Calculated properties

| Crystal | Symmetry | Method | Density of states within about 0.4 eV of the Fermi level [states/eV per atom] |
|---|---|---|---|
| Ni2LaMgP2 | P-3m1 | optPBE-vdW | 0.464 |